Calculated properties

formula, case, theory, remark, result
amorphous SiO2 with 1.4 free OH per nm², "etch step (*O)SiF3 + HF(g) + H2O(g) → *OH + H2O(g) + SiF4(g) (HF breaking the last Si-O back bond, with H2O as the proton's relay; once the site has reacted with 2 HF), at the Si that starts bonded to F at 1.56, F at 1.57, F at 1.58 and O at 1.59 Å, whose 1.59 Å bond breaks, 1.45 nm² cell", RPBE//r²SCAN+rVV10, "r2SCAN+rVV10 missed its lab check on barriers; one patch of a glass that a learned potential made; one site of one small amorphous model; the surface is metastable, as it has a lower form", barrier height ΔE‡ above the adsorbed pre-reaction complex 0.58 eV; saddle-point energy relative to the separated-reactant asymptote 0.18 eV; reverse barrier from the adsorbed products 0.59 eV; overall activation barrier including desorption (largest uphill energy difference from any state to a later one) 0.58 eV
"Ge(110), with one H on each top Ge atom", "etch step (*Ge)(*GeH)2GeF + HF(g) + HF(g) → (*GeH)2GeF2 + *GeH + HF(g) (HF breaking the Ge-Ge back bond, with a second HF as the proton's relay), 1.36 nm² cell", HSE06-D3(BJ)//r²SCAN+rVV10, r2SCAN+rVV10 missed its lab check on barriers; the relay never takes the proton, barrier height ΔE‡ above the adsorbed pre-reaction complex 2.01 eV; saddle-point energy relative to the separated-reactant asymptote 1.15 eV; reverse barrier from the adsorbed products 1.39 eV
"NH2/NH-terminated a-Si3N4 (4.3 NH2 nm⁻², 4.3 NH nm⁻²)", "etch step (*N)SiF3 + HF(g) + H2O(g) → *NH + H2O(g) + SiF4(g) (HF breaking the last Si-N back bond, with H2O as the proton's relay; once the site has reacted with 2 HF), at the Si atom initially coordinated to three F at 1.58, 1.58 and 1.58 Å and one N at 1.67 Å, breaking the 1.67 Å bond, 1.16 nm² supercell", HSE06-D3(BJ)//r²SCAN+rVV10, "r2SCAN+rVV10 missed its lab check on barriers; a proton is already shared or passed in the adsorbed state; its edge-sharing tetrahedra may be unusually reactive; one patch of a glass that a learned potential made; one site of one small amorphous model; the surface is metastable, as it has a lower form", barrier height ΔE‡ above the adsorbed pre-reaction complex 1.51 eV
2×1-reconstructed Si(001) with all other surface sites terminated by H, "reaction SnH3* + H* → SnH2* + H2(g) (elimination from an adsorbed fragment; the group's H leaves with the other site's H) at the two atoms of one dimer (Si-SnH3 and Si-H), calculated in a cell of 2.36 square nanometers", rev-vdW-DF2//r²SCAN+rVV10, not checked against measurements; its electronic state is in doubt, "energy barrier 1.89 eV; largest energy rise from any state to any later state along the reaction coordinate, including product desorption 1.96 eV"